DFT results

With RPBE//rev-vdW-DF2, we obtain for the bond scission of adsorbed CH2CO that gives CH2C* and O* on ruthenium (10-11) (remark: not checked against measurements) a reaction energy (each species adsorbed separately) of -0.85 eV.

With optB88-vdW//rev-vdW-DF2, we obtain for the reaction Al(EtCp)(CH3)* → Al(EtCp)* + CH3* on Al/Co-terminated CoAl(110) (remark: this method puts whole depositions too far uphill) a reaction energy (each species adsorbed separately) of 0.08 eV.

Calculations on the elementary step MoO2Br2* → MoOBr2* + O* on β-Mo2N(001) (Mo/N termination) with RPBE//rev-vdW-DF2 (remark: this method puts whole depositions too far uphill) yield a reaction energy (each species adsorbed separately) of 1.35 eV.

With r²SCAN+rVV10//rev-vdW-DF2, we obtain for the reaction Al(CH3)3Br* → Al(CH3)2Br* + CH3* on Mo(321) (remark: this method puts whole depositions too far uphill) a reaction energy (each species adsorbed separately) of -1.72 eV.

With rev-vdW-DF2//r²SCAN+rVV10, we obtain for the reaction [C4H9S]* + SiH2I2 → I* + [C4H9S]SiH2I* at a full inhibitor layer of butanethiol (bound by BuSH → C4H9S* + ½ H2; 6.1 per nm²) on bare copper(111) (in-plane cell area 1.48 nm²) (remark: not checked against measurements; a product has no bond to the surface, and might desorb) a reaction energy (from the separated reactants to the adsorbed products) of 0.42 eV.

With optB88-vdW//rev-vdW-DF2, we obtain for the reaction AlHCl* → AlCl* + H* on Ir(111) (remark: this method puts whole depositions too far uphill; a bond is so stretched that an adsorbate may be little more than its pieces) a reaction energy (each species adsorbed separately) of 0.07 eV.

With RPBE//rev-vdW-DF2, we obtain for NH3_ads + Cl_ads → NH2_ads + HCl_ads over PtSi(011) with Si termination (cell axes b < a < c) (remark: not checked against measurements) a reaction energy (each species adsorbed separately) of 1.28 eV.

With ωB97M-V//r²SCAN+rVV10, we obtain for the reaction SiMe2(tBu)(NMe2) → SiMe2(tBu)* + NMe2* (SiMe2(tBu)(NMe2) = (tert-butyl)(dimethylamino)dimethylsilane) on amorphous Al2O3 with 7.2 OH per nm² (1.11 nm² cell) (remark: not checked against measurements; one patch of a glass that a learned potential made; other bonds change too; the slab has a lower form) a reaction energy (from the separated reactants to the adsorbed products) of -1.06 eV.